DFT results

We ran LDA on r2SCAN+rVV10 geometries on an O vacancy at the 180° domain wall on (010) in polar orthorhombic (Pca2₁) HfO2 (sign-flipped tetragonal distortion, zero polar-layer shift, Pbca-like at the wall, q = 0, defect at x = 0.25, y = 0.25, z = 0.25 of the nonpolar parent cell, 4-fold O site, areal density 1/(53 Å²) on the wall, wall migration with oxygen passing through the plane of cations) (remark: not checked against measurements) and found that its barrier to the wall stepping through the defect in the more favourable direction is 0.864 eV, its activation energy of the single wall step that crosses the defect, taken in the harder direction is 0.875 eV, its overall DW propagation barrier across the defect site (easier direction) is 0.864 eV, its overall activation energy for the domain wall to cross the defect, harder direction is 0.875 eV and its DW migration barrier, defect-free, same wall area is 0.840 eV.
When a vacant N site at the (10-10)-oriented 180° domain wall in w-AlN (zigzag polarity inversion boundary (IDB*), -2% biaxial strain normal to [0001], defect charge +1 e, one defect for every 92 Å² of boundary, boundary forced to advance as a plane) is calculated with LDA on r2SCAN+rVV10 geometries (remark: not checked against measurements; uncorrected for its images' field, which can attract the wall), the barrier to the wall stepping through the defect in the more favourable direction is 3.150 eV, the activation energy of the single wall step that crosses the defect, taken in the harder direction is 3.435 eV, the overall DW propagation barrier across the defect site (easier direction) is 3.964 eV and the overall activation energy for the domain wall to cross the defect, harder direction is 3.979 eV.
We ran r2SCAN on r2SCAN+rVV10 geometries on Si dopant on the Hf site at the 180° (010) domain wall in orthorhombic Pca2_1 HfO2 (locally Pbca wall with tetragonal-mode reversal but no polar-layer shift, moving with O going through the metal plane, one q = 0 defect per 53 Å² of wall, located at (0, 0, 0) in the non-polar parent cell) (remark: not checked against measurements) and found that its barrier to the wall stepping through the defect in the more favourable direction is 0.439 eV, its activation energy of the single wall step that crosses the defect, taken in the harder direction is 0.883 eV, its overall DW propagation barrier across the defect site (easier direction) is 1.261 eV, its overall activation energy for the domain wall to cross the defect, harder direction is 1.270 eV and its DW migration barrier, defect-free, same wall area is 0.856 eV.
When a vacant N site at the (21-30)-oriented 180° domain wall in w-GaN (IDB* wall with one kink per 2.5 unit cells, moving by kink propagation, q = +1, wall area per defect 87 Å²) is calculated with PBEsol on r2SCAN+rVV10 geometries (remark: not checked against measurements; uncorrected for its images' field, which can attract the wall), the barrier to the wall stepping through the defect in the more favourable direction is 0.697 eV, the activation energy of the single wall step that crosses the defect, taken in the harder direction is 0.697 eV, the overall DW propagation barrier across the defect site (easier direction) is 1.380 eV and the overall activation energy for the domain wall to cross the defect, harder direction is 1.381 eV.
We ran r2SCAN+rVV10 on paired Sc_Al and V_N at the 180° DW on (11-20) in wz-AlN (armchair IDB, q = +1, defect sites (0.333, 0.667, 0) and (0.333, 0.667, -0.5) in the nonpolar reference cell, 1 complex per 107 Å² of boundary, IDB constrained to migrate as a flat plane) (remark: not checked against measurements; uncorrected for its images' field, which can attract the wall) and found that its barrier to the wall stepping through the defect in the more favourable direction is 1.654 eV, its activation energy of the single wall step that crosses the defect, taken in the harder direction is 1.679 eV, its overall DW propagation barrier across the defect site (easier direction) is 2.217 eV and its overall activation energy for the domain wall to cross the defect, harder direction is 2.471 eV.
We ran PBEsol on r2SCAN+rVV10 geometries on wurtzite AlN with C replacing N at the 180° domain wall on (21-30) (IDB* wall with one kink per 2.5 unit cells, moving by kink propagation, q = -1, wall area per defect 82 Å²) (remark: not checked against measurements; uncorrected for its images' field, which can attract the wall) and found that its barrier to the wall stepping through the defect in the more favourable direction is 0.793 eV, its activation energy of the single wall step that crosses the defect, taken in the harder direction is 0.793 eV, its overall DW propagation barrier across the defect site (easier direction) is 1.004 eV and its overall activation energy for the domain wall to cross the defect, harder direction is 1.012 eV.
When wurtzite AlN with O replacing N at the 180° domain wall on (10-10) (zigzag inversion domain boundary (IDB*), charge state q = +1, one defect per 93 Å² of wall, planar wall motion) is calculated with LDA on r2SCAN+rVV10 geometries (remark: not checked against measurements; uncorrected for its images' field, which can attract the wall), the barrier to the wall stepping through the defect in the more favourable direction is 2.775 eV, the activation energy of the single wall step that crosses the defect, taken in the harder direction is 2.978 eV, the overall DW propagation barrier across the defect site (easier direction) is 3.111 eV and the overall activation energy for the domain wall to cross the defect, harder direction is 3.134 eV.
We ran PBEsol on r2SCAN+rVV10 geometries on In dopant on the Hf site at the 180° (010) domain wall in orthorhombic Pca2_1 Hf0.5Zr0.5O2 (Pbca-type DW (tetragonal-mode reversal, no polar-layer shift), alternating (001) cation planes, charge state -1, defect site (0, 0, 0) of the nonpolar parent, 53 Å² of DW per defect, DW migration with O crossing the cation plane) (remark: not checked against measurements; uncorrected for its images' field, which can attract the wall) and found that its barrier to the wall stepping through the defect in the more favourable direction is 0.836 eV, its activation energy of the single wall step that crosses the defect, taken in the harder direction is 0.866 eV, its overall DW propagation barrier across the defect site (easier direction) is 0.841 eV and its overall activation energy for the domain wall to cross the defect, harder direction is 0.866 eV.